DFT (r2SCAN) gives InPt₂Ba₃O₉ (space group P6₃/mmc) a site moments (Pt) of 0.14 μB.
r2SCAN+rVV10 gives RbCsH₂Cl₄ (space group I422) a hole mass (in the ab plane) of 1.6 m_e and a hole mass (along c) of 19 m_e.
r2SCAN+rVV10 gives Ba2CuO2I2 (space group I4/mmm) a sizes of spin moments (with spin-orbit coupling, Cu) of 0.48 μB.
DFT (r2SCAN) gives Ag₃Mg₂Ca₃ (space group P6₃/mcm) a nearest neighbours (Ca–Ag) of 2.91 Å and a nearest neighbours (Mg–Mg) of 3.01 Å.
r2SCAN+rVV10 shifted to the HSE06 gap gives InNa₂SbSe₄ (space group P2/m) a refractive index at 589 nm (nearly perpendicular to the ab plane) of 3.26, a refractive index at 589 nm (at 5° from a) of 3.74 and a refractive index at 589 nm (along b) of 4.15.
r2SCAN+rVV10 predicts that CdTl₂GeTe₄ (space group I4̄2m) has a field gradient Vzz (Tl) of -7.15 ×10²¹ V/m², a field gradient's asymmetry (Tl) of 0.08, a field gradient Vzz (Cd) of -3.10 ×10²¹ V/m², a field gradient's asymmetry (Cd) of 0.00, a field gradient Vzz (Ge) of 0.40 ×10²¹ V/m² and a field gradient's asymmetry (Ge) of 0.00.
r2SCAN+rVV10 gives Cd₂Mg₂TeSe₃ (space group C2) a hole mass (at 20° from the normal to the ab plane) of 0.57 m_e, a hole mass (along b) of 1.0 m_e and a hole mass (at 20° from a) of 1.9 m_e.
DFT (r2SCAN) gives Sn₃IrBa (space group I4mm) an electrons per atom (filled shells, Sn 5p) of 2.8 and a band centre from the Fermi level (filled shells, Sn 5p) of -2.81 eV.
DFT (r2SCAN) gives Al₂Ir₂NbTaLi₂ (space group P4̄m2) a mean Bader charge (Li) of 0.83 e, a mean Bader charge (Ta) of 1.21 e, a mean Bader charge (Nb) of 1.14 e, a mean Bader charge (Ir) of -3.67 e and a mean Bader charge (Al) of 1.67 e.
DFT (r2SCAN) predicts that AuPt₂Ni (space group R3̄m) has a states at Fermi level with spin-orbit coupling of 0.58 per eV per atom.
DFT (r2SCAN) predicts that Sr₅V₃O₁₄ (space group P6₃/m) has a mean Bader charge (Sr) of 1.67 e, a mean Bader charge (V) of 2.22 e and a mean Bader charge (O) of -1.07 e.
DFT (r2SCAN) predicts that CuIrNbMg (space group F4̄3m) has a site moments (Nb) of 0.07 μB.
hybrid DFT (HSE06) gives MoAg₃Br₂Cl₆ (space group C2/m) a theoretical least direct gap of 0.08 eV.
DFT (r2SCAN) gives Al₆Cu₆Y (space group Immm) a width of hyperbolic range of 0.00 eV and a mean interband ε2 from 800 to 2500 nm of 33.
DFT (r2SCAN) gives CuNi₄Mn (space group P2₁/m) a magnetisation of 1.08 T and a spin polarisation at Fermi level of -53 %.
DFT (r2SCAN) gives GaEr (space group Cmcm) a bulk modulus of 77 GPa.